{"formula": "VCaF6", "sg": "C2/m, No. 12", "xc": "r2SCAN+U", "VB effective density of states at 300 K [per cm³]": 2e+21, "separation of the two highest valence bands in the VBM spin channel [eV]": 2.65, "energy separation between the spin-up and spin-down valence-band maxima [eV]": 2.73}
{"formula": "CrFeMg14O16", "sg": "Pmmm, No. 47", "xc": "r2SCAN+U", "mean Bader basin volume V_Bader of Mg [Å^3]": 4.5, "mean Bader basin volume V_Bader of Fe [Å^3]": 9.1, "mean Bader basin volume V_Bader of Cr [Å^3]": 9.2, "mean Bader basin volume V_Bader of O [Å^3]": 13.9}
{"formula": "AuSe2Br", "sg": "Cm, No. 8", "xc": "r2SCAN+rVV10", "Au 5d orbital occupancy per atom": 9.3, "normalized first moment of the occupied Au 5d projected density of states about E_F [eV]": -5.02, "Se 4p orbital occupancy per atom": 4.1, "normalized first moment of the occupied Se 4p projected density of states about E_F [eV]": -4.20, "Br 4p orbital occupancy per atom": 5.4, "normalized first moment of the occupied Br 4p projected density of states about E_F [eV]": -2.16}
{"formula": "Ta2Ca4O9", "sg": "P2_1/c, No. 14", "xc": "HSE06", "calculated E_g [eV]": 5.61}
{"formula": "HfTiC", "sg": "C2/m", "xc": "r2SCAN", "remark": "metallic, and in good metals electrons carry most of the heat", "Pugh's ratio B/G": 2.09, "longitudinal sound velocity [km s⁻¹]": 5.06, "S-wave velocity V_S [km s⁻¹]": 2.73, "mean sound velocity v_m [km s⁻¹]": 3.05, "Debye temperature θ_D [K]": 369, "κ_L,min [W/mK]": 0.97}
{"formula": "K2Np3O14Te2", "sg": "P-1, No. 2", "xc": "r2SCAN", "energy above the convex hull [meV/atom]": 0.0, "E_coh per atom [eV/atom]": 5.23, "density [g/cm^3]": 5.95, "formation enthalpy with spin-orbit coupling [eV/atom]": -2.429}
{"formula": "AuPd3Ni2", "sg": "P4/mmm, No. 123", "xc": "r2SCAN", "spontaneous magnetization [T]": 0.37, "spin polarisation P(E_F) [%]": -73}
{"formula": "HfCaSi2O7", "sg": "C2, No. 5", "xc": "r2SCAN shifted to the HSE06 gap", "refractive index at 589 nm at 6° to the c axis": 1.72, "refractive index n along [010] at λ = 589 nm": 1.75, "index of refraction at 589 nm approximately perpendicular to the bc-plane": 1.76}
{"formula": "gallium(II) iodide (GaI2)", "sg": "R3c, No. 161", "xc": "r2SCAN+rVV10", "Ga 4s orbital occupancy per atom": 1.5, "mean energy of the filled gallium 4s states measured from the valence band edge [eV]": -4.23, "Ga 4p orbital occupancy per atom": 1.4, "I 5p orbital occupancy per atom": 5.1, "mean energy of the filled iodine 5p states measured from the valence band edge [eV]": -1.76}
{"formula": "Ca3SrBa2", "sg": "Cmmm, No. 65", "xc": "r2SCAN", "Ba 5p orbital occupancy per atom": 6.0, "normalized first moment of the occupied Ba 5p projected density of states about E_F [eV]": -14.54}
{"formula": "AcSrLiS3", "sg": "P2_1/m, No. 11", "xc": "r2SCAN+rVV10", "density of states effective mass for electrons [m₀]": 0.60, "N_c at 300 K [per cm³]": 1.2e+19, "spacing of the two lowest CBs [eV]": 0.65, "hole effective mass [m₀]": 2.5, "hole DOS mass m_dh [m₀]": 5.5, "VB effective density of states at 300 K [per cm³]": 3.3e+20}
{"formula": "TlSi3BO8", "sg": "P-1, No. 2", "xc": "r2SCAN+SOC", "energy separation of the spin-split valence bands [meV]": 0.00, "valence-band spin-splitting coefficient α [eV Å]": 0.00, "CB spin splitting [meV]": 0.00, "conduction-band spin-splitting coefficient α [eV Å]": 0.00}
{"formula": "Cs3GdP2O8", "sg": "P2_1, No. 4", "xc": "r2SCAN", "opposite-spin valence band edge below the VBM [eV]": 0.03, "conduction band edge splitting ΔE_c between spin channels [eV]": 0.46}
{"formula": "Au4Pd3Mg2", "sg": "C2/m, No. 12", "xc": "r2SCAN", "mean Bader basin volume V_Bader of Mg [Å^3]": 5.5, "mean Bader basin volume V_Bader of Pd [Å^3]": 18.3, "mean Bader basin volume V_Bader of Au [Å^3]": 20.3}
{"formula": "Mg6GaAl", "sg": "Amm2", "xc": "r2SCAN", "mean atoms-in-molecules (AIM) charge on Mg [e]": 1.18, "mean atoms-in-molecules (AIM) charge on Ga [e]": -2.27, "mean atoms-in-molecules (AIM) charge on Al [e]": -2.61}
{"formula": "ε-titanium dihydride", "sg": "I4/mmm, No. 139", "xc": "r2SCAN", "Fermi-level DOS projected onto Ti 3d orbitals (per eV per Ti atom)": 0.84, "Fermi-level DOS projected onto H 1s orbitals (per eV per H atom)": 0.001}